Simulation summary

Formula	System	Method	Remark	Result
bare Cu(111) surface	reaction [C2H5S]* + Ru(tmm)(CO)3 → [C2H5S]Ru(tmm)(CO)2* + CO (Ru(tmm)(CO)3 = tricarbonyl(trimethylenemethane)ruthenium) at a full inhibitor layer of ethanethiol (bound by EtSH → C2H5S* + ½ H2; 6.1 per nm²), in-plane cell area 1.48 nm², pressure of the gas 10 Pa	transition-state theory on optB88-vdW//r²SCAN+rVV10	not checked against measurements; an upper limit; from a constrained structure, not a true saddle; other bonds change too; the true top may be higher; with estimated vibrations	Arrhenius activation energy of the reaction from the adsorbed state (250 °C) 2.34 eV; log10 of the rate constant of the reaction from the adsorbed state in s⁻¹ (250 °C) -8.9; log10 of the reaction probability per collision (250 °C) -23.6
amorphous SiO2 with 4.1 OH per nm²	reaction [C2H3O2]* + Mo(C6H6)2 → [C2H3O2]Mo(C6H6)* + C6H6 at a full inhibitor layer of acetic acid (bound by AcOH + OH* → C2H3O2* + H2O; 3.4 per nm²), 1.45 nm² cell, gas at 10 Pa	transition-state theory on optB88-vdW//r²SCAN+rVV10	not checked against measurements; from a constrained structure, not a true saddle; one patch of a glass that a learned potential made; the slab has a lower form; with estimated vibrations	Arrhenius activation energy of the reaction from the adsorbed state (250 °C) 1.79 eV; log10 of the rate constant of the reaction from the adsorbed state in s⁻¹ (250 °C) -5.2
amorphous Al2O3 surface with 7.2 F atoms per nm²	reaction F* + MoOCl4 → Cl* + MoOFCl3, in-plane cell area 1.11 nm², pressure of the gas 10 Pa	transition-state theory on r²SCAN+rVV10	this method missed its lab check on sticking probabilities; a lower path may exist; includes a rearrangement of the surface; one patch of a glass that a learned potential made; the slab has a lower form	Arrhenius activation energy of the reaction from the adsorbed state (250 °C) 0.96 eV; log10 of the prefactor of the reaction from the adsorbed state in s⁻¹ (250 °C) 11.7; log10 of the rate constant of the reaction from the adsorbed state in s⁻¹ (250 °C) 2.5
W native oxide, modeled as a-WO3 with 4.1 OH/nm²	reaction O-H* + HfCl4 → O-HfCl3* + HCl at a full inhibitor layer of acetic acid (bound by AcOH + OH* → C2H3O2* + H2O; 3.4 per nm²), in-plane cell area 1.46 nm², pressure of the gas 10 Pa	transition-state theory on r²SCAN+rVV10	not checked against measurements; from a constrained structure, not a true saddle; one patch of a glass that a learned potential made; with estimated vibrations	Arrhenius activation energy of the reaction from the adsorbed state (250 °C) 1.61 eV; log10 of the prefactor of the reaction from the adsorbed state in s⁻¹ (250 °C) 13.6; log10 of the rate constant of the reaction from the adsorbed state in s⁻¹ (250 °C) -1.9; log10 of the reverse rate constant in s⁻¹ (250 °C) 3.7; log10 of the reaction probability per collision (250 °C) -6.8